{"formula": "EtSH adsorbed on graphite(0001)", "case": "non-dissociative adsorption, θ = 0.77 nm⁻²", "xc": "r2SCAN+rVV10", "deformation energy of the surface [eV]": 0.00, "adsorbate deformation energy [eV]": 0.00, "interaction energy of the strained adsorbate and surface in the distortion/interaction analysis [eV]": -0.36, "nonlocal correlation contribution to the adsorption energy (dispersion) [eV]": -0.25}
{"formula": "F2 adsorbed on hydroxylated wurtzite ZnO(10-10), with 3.0 terminal OH, 3.0 bridging OH and 3.0 H2O per nm²", "case": "coverage 0.75 per nm², intact", "xc": "r2SCAN+rVV10", "remark": "at best metastable, as a reacted form is lower in r2SCAN+rVV10", "deformation energy of the surface [eV]": 0.06, "adsorbate deformation energy [eV]": 0.15, "interaction energy of the strained adsorbate and surface in the distortion/interaction analysis [eV]": -0.45, "nonlocal correlation contribution to the adsorption energy (dispersion) [eV]": -0.07, "change in zero-point energy upon adsorption [eV]": 0.02, "maximum harmonic frequency of the adsorbate [cm^-1]": 665}
{"formula": "ZrCp(NMe2)3 adsorbed on fluorinated β-Ga2O3(010), with 2.9 terminal F and 8.7 bridging F per nm²", "case": "non-dissociative adsorption, θ = 0.73 nm⁻²", "xc": "r2SCAN+rVV10", "remark": "the surface is metastable, as it has a lower form; a bond of the surface opens", "deformation energy of the surface [eV]": 2.80, "adsorbate deformation energy [eV]": 2.18, "interaction energy of the strained adsorbate and surface in the distortion/interaction analysis [eV]": -8.45, "nonlocal correlation contribution to the adsorption energy (dispersion) [eV]": -1.01}
{"formula": "AsH3 on a Ge(100)-(2×1) slab whose dimers each hold one OH and one H, with all OH on the same side of the row", "case": "non-dissociative adsorption, θ = 0.78 nm⁻²", "xc": "r2SCAN+rVV10", "deformation energy of the surface [eV]": 0.03, "adsorbate deformation energy [eV]": 0.00, "interaction energy of the strained adsorbate and surface in the distortion/interaction analysis [eV]": -0.34, "nonlocal correlation contribution to the adsorption energy (dispersion) [eV]": -0.17, "change in zero-point energy upon adsorption [eV]": 0.04, "maximum harmonic frequency of the adsorbate [cm^-1]": 2234}
{"formula": "PH3/a-HfO2, clean amorphous surface", "case": "non-dissociative adsorption, θ = 0.84 nm⁻²", "xc": "r2SCAN+rVV10", "remark": "one small patch, and a learned potential made the glass", "deformation energy of the surface [eV]": 0.16, "adsorbate deformation energy [eV]": 0.09, "interaction energy of the strained adsorbate and surface in the distortion/interaction analysis [eV]": -1.36, "nonlocal correlation contribution to the adsorption energy (dispersion) [eV]": -0.21, "change in zero-point energy upon adsorption [eV]": 0.09, "maximum harmonic frequency of the adsorbate [cm^-1]": 2497}
{"formula": "N2O on an otherwise clean Al(111) surface", "case": "non-dissociative adsorption, θ = 0.91 nm⁻²", "xc": "r2SCAN+rVV10", "remark": "at best metastable, as a reacted form is lower in r2SCAN+rVV10", "deformation energy of the surface [eV]": 0.28, "adsorbate deformation energy [eV]": 4.78, "interaction energy of the strained adsorbate and surface in the distortion/interaction analysis [eV]": -6.46, "nonlocal correlation contribution to the adsorption energy (dispersion) [eV]": -0.17, "change in zero-point energy upon adsorption [eV]": -0.03, "maximum harmonic frequency of the adsorbate [cm^-1]": 1083}
{"formula": "MgCp2 on bare Cu(100)", "case": "non-dissociative adsorption, θ = 0.99 nm⁻²", "xc": "r2SCAN+rVV10", "remark": "at best metastable, as a reacted form is lower in r2SCAN+rVV10", "deformation energy of the surface [eV]": 0.03, "adsorbate deformation energy [eV]": 0.04, "interaction energy of the strained adsorbate and surface in the distortion/interaction analysis [eV]": -1.14, "nonlocal correlation contribution to the adsorption energy (dispersion) [eV]": -0.54}
{"formula": "BF3 adsorbed on bare GaN(10-10)", "case": "coverage 1.01 per nm², intact", "xc": "r2SCAN+rVV10", "remark": "partly dissociated, with a bond stretched by over 18%", "deformation energy of the surface [eV]": 0.39, "adsorbate deformation energy [eV]": 2.61, "interaction energy of the strained adsorbate and surface in the distortion/interaction analysis [eV]": -5.14, "nonlocal correlation contribution to the adsorption energy (dispersion) [eV]": -0.23, "change in zero-point energy upon adsorption [eV]": 0.02, "maximum harmonic frequency of the adsorbate [cm^-1]": 1228}